Simulation summary

chalcopyrite zinc tin nitride(101) surface (I-42d, tetragonal), half a plane of N termination above Zn, N and Sn
functional: r²SCAN
calculated gap at face: 0.00 eV

SrMnSe2O8(10-14) surface (R-3, rhombohedral), O termination above O and O
functional: r²SCAN+U
calculated gap at face: 2.59 eV